Simulation summary

We ran PBEsol on r²SCAN geometries on chromium diffusion by exchange with a vacancy in TaN (P-62m) (Ta-site substitutional–vacancy pair, vacancy also on the Ta site) (remark: the same calculation in r2SCAN missed its lab check; may not be converged with the cell's size) and found that its activation energy of diffusion at a fixed vacancy concentration is 4.49 eV.
When hydrogen in an interstitial position adjacent to gallium incorporated on the hafnium sublattice in ordered Hf0.5Zr0.5O2 (Pc) (polar orthorhombic phase, Hf and Zr in alternate (001) planes, charge -1, spin 1/2, about C1 symmetry, nucleus: O with 1 H at 1.02 Å, 2 Zr at 2.17 to 2.29 Å and 1 Hf at 2.19 Å, 2.91 Å from the atom with the most spin) is calculated with PBEsol on HSE06 geometries (remark: this charge is never the stable one), the isotropic ¹⁷O HFCC is -61.7 MHz, the anisotropic ¹⁷O hyperfine coupling constant b (A∥ = a + 2b) is -11.8 MHz, the ¹⁷O CQ is -4.99 MHz and the atomic spin population (Voronoi partitioning) is 0.075 electrons.